DFT results

Formula  Case  Theory  Remark  Saddle-point energy relative to the initial site, ZPE not included [eV]
O diffusion into the Ir(111) surface  15.5 oxygen adatoms per square nanometer (9 per cell), all left on the surface but the most weakly bound, which moves from its best buried site no deeper than 2.15 Å to its best site 2.15 to 4.3 Å deep  BEEF-vdW on rescaled rev-vdW-DF2 geometries  not checked against measurements; metastable, as a structure with a displaced host atom lies lower; a lower route may have been missed; the saddle leads to a state with a displaced host atom; not the effective barrier, as the route passes a lower minimum that would trap the atom  2.95
Cl in-diffusion at Si-terminated IrSi(011)  in the b < a < c setting, Cl surface density 1.3 atoms/nm², from the most stable site in the top 2.15 Å to the most stable site 2.15 to 4.3 Å below the surface  BEEF-vdW on rescaled rev-vdW-DF2 geometries  not checked against measurements; a host atom moved far off its site; metastable, as a structure with a displaced host atom lies over 1 eV lower; a whole plane shifted sideways, so it may depend on the slab's size; a lower minimum on the outer side makes the barrier from there higher; the saddle leads to a state with a displaced host atom; not the effective barrier, as the route passes a lower minimum that would trap the atom  0.72
F in-diffusion at Al-terminated Al3Ti(110)  5.7 fluorine adatoms per square nanometer (4 per cell), all left on the surface but the most weakly bound, which moves from its best buried site no deeper than 2.15 Å to its best site 2.15 to 5 Å deep  rev-vdW-DF2  not checked against measurements; not the effective barrier, as the route passes a lower minimum that would trap the atom  0.83
H diffusion into the Pt(111) surface  H areal density 2.1 nm⁻², from the energetically preferred site in the top 2.15 Å to that 2.15–4.3 Å below the surface  r2SCAN+rVV10 on rescaled rev-vdW-DF2 geometries  not checked against measurements; not the effective barrier, as the route passes a lower minimum that would trap the atom  0.36
O out-diffusion at the Ru(10-10) surface  weakest-bound O_ads of 3 per cell (4.3 atoms nm⁻²), starting 2.15–4.3 Å below the surface and ending in the first 2.15 Å below it, both at minimum-energy sites, coadsorbates staying on the surface  RPBE on rescaled rev-vdW-DF2 geometries  not checked against measurements; not the effective barrier, as the route passes a lower minimum that would trap the atom  1.38
indiffusion of atomic hydrogen at the cobalt/silicon-terminated CoSi(100) surface  10.3 hydrogen adatoms per square nanometer (8 per cell), all left on the surface but the most weakly bound, which moves from its best buried site no deeper than 2.15 Å to its best site 2.15 to 4.3 Å deep  RPBE on rescaled rev-vdW-DF2 geometries  not checked against measurements; metastable, as a structure with two adatoms bonded lies lower; a lower minimum on the outer side makes the barrier from there higher; not the effective barrier, as the route passes a lower minimum that would trap the atom  0.53
F out-diffusion at the Al-terminated γ-TiAl(110) surface  indices of the four-atom cell, the most weakly bound atom of an adsorbed layer of 4.4 F atoms/nm² (3 per cell), with the others left on the surface, from its most stable site 2.15 to 5 Å deep to that up to 2.15 Å deep  BEEF-vdW on rescaled rev-vdW-DF2 geometries  not checked against measurements; not the effective barrier, as the route passes a lower minimum that would trap the atom  0.39
inward diffusion of H at the stepped Mo(321) surface  the most weakly bound atom of an adsorbed layer of 10.8 H atoms/nm² (6 per cell), with the others left on the surface, from its most stable site up to 2.15 Å deep to that 2.15 to 4.3 Å deep  BEEF-vdW on rescaled rev-vdW-DF2 geometries  not checked against measurements; not the effective barrier, as the route passes a lower minimum that would trap the atom  0.48